compound & space group & system & functional & remark & result \\
\hline
ordered Hf0.5Zr0.5NbSn & Fmm2, no. 42 & - & r2SCAN+D3(BJ)-ATM & - & electronic DOS in a window of about ±0.4 eV centered on the Fermi energy 0.546 states/eV per atom \\
Ti2Sb2TeSe & Imm2 & - & hybrid DFT (HSE06) & - & calculated band gap 0.00 eV \\
S4Se3Zn7 & Cm, no. 8 & neutral vacancy on the S sublattice (VS) (site 4 of 4), 28-atom cell & DFT (PBEsol) & - & calculated widest band gap in the vicinity of the Fermi level 1.724 eV; calculated highest occupied to lowest unoccupied eigenvalue gap 1.724 eV \\
La2Sr & P-3m1, no. 164 & (10-11) face, 18.6 Å film & vdW-DF-C09 & - & calculated band gap 0.00 eV \\
BiSSbTe2 & Cm, no. 8 & two-dimensional (2D) nanosheet, 2 layers & HSE06@PBE & - & calculated band gap 0.78 eV \\
Au3Cu2 & I4/mmm, no. 139 & Fe-on-Cu substitution (FeCu), 1 in 10 & HISS & - & electronic DOS in a window of about ±0.4 eV centered on the Fermi energy 0.237 states/eV per atom; spin polarisation near the Fermi level -11.19 %; net spin magnetisation per cell 3.353 Bohr magnetons; maximum spin magnetic moment on a single atom 3.287 Bohr magnetons \\
BeCdSe2 & Pmn21, no. 31 & (100) face, 11.7 Å film & DFT (r2SCAN) & - & electron affinity χ 3.62 eV \\
F6NaRb2Rh & Fm-3m, no. 225 & (110) face, 9.0 Å film & DFT (r2SCAN) & - & electron affinity χ 3.46 eV \\
AuHS & Aem2 & sheet, 1 layer & DFT (r2SCAN) & doubtful: it includes the strain energy of another functional's geometry & E_form -0.14 eV atom⁻¹ \\
NiSe & - & (110)-oriented film, about 9 Å thick & HSE12s & - & calculated band gap 0.00 eV \\
Zn3In & - & (001) film, about 8 Å thick, with Al for the outermost In & HSE12s & - & calculated band gap 0.00 eV \\
IrPt & P4/nmm & (100) surface, 6.8 Å film & DFT (r2SCAN) & - & work function 4.99 eV \\
AlAs3BGa & Cm, no. 8 & (010) face, 9.4 Å film & hybrid DFT (HSE06) & - & E_surf 0.70 J m⁻² \\
Au3Ba2Si & Pmm2, no. 25 & neutral vacancy on the Au sublattice (VAu) (next to 2 Si), 24-atom cell & r2SCAN+rVV10 & - & electronic DOS in a window of about ±0.4 eV centered on the Fermi energy 0.548 states/eV per atom \\
BrHORb2 & P21/m, no. 11 & (010) face, 4.4 Å film & hybrid DFT (HSE06) & - & calculated band gap 4.49 eV \\
Al4IrPt3Sr2 & C222, no. 21 & Zn-on-Pt substitution (ZnPt) (4-fold site), 1 in 9 & MACE-MPA-0 (machine-learned potential) & - & substitution energy E_sub 1.86 eV \\
Cd7ZnSeTe7 & Cm & S substituting for Te (site 3 of 7), 1 in 21 & r2SCAN+D3(BJ) & doubtful: it includes the strain energy of another functional's geometry & substitution energy E_sub -0.55 eV \\
Hf3B2Bi & P63/mmc & neutral Hf interstitial, 36-atom cell, from the pure elements & r2SCAN+SOC & doubtful: it includes the strain energy of another functional's geometry & E_f 5.28 eV \\
Pb4Sn3Te7 & P-1, no. 2 & neutral O interstitial (O_i), 28-atom cell & DFT (PBEsol) & - & calculated widest band gap in the vicinity of the Fermi level 0.388 eV; calculated highest occupied to lowest unoccupied eigenvalue gap 0.000 eV \\
At2Cd & P-3m1, no. 164 & two-dimensional (2D) nanosheet, 1 layer & HLE16 & - & calculated band gap 2.80 eV \\
La2Pt2GaGe5 & Amm2 & - & SevenNet-l3i5 (machine-learned potential) & - & bulk modulus B 98 GPa \\
BiGaO4 & Cmmm, no. 65 & (100) face, 9.9 Å film & HSE12 & - & electron affinity χ 7.66 eV \\
Ni6AuZn5 & P2/m & (001) surface, 18.7 Å film & DFT (LDA) & doubtful: it includes the strain energy of another functional's geometry & E_surf 1.95 J m⁻² \\
As3In6P2Sb & C2, no. 5 & neutral vacancy on the As sublattice (VAs) (site 2 of 3), 36-atom cell, from the pure elements & DFT (r2SCAN) & - & E_f 2.81 eV \\